Within PBEsol, ScGaGeSiO7 (P1) (-3% biaxial strain in the (001) plane, other dimensions held) is found to have a conduction-band effective mass of 0.46 m_e.